Computed values

Ga2PAs (Pmn21) by DFT-PBEsol => longest As bond length in the first coordination shell 2.449 Å
W2Mo2SSe7 (P3m1) by GFN1-xTB (tight binding) => average volume per atom 19.0 Å³/atom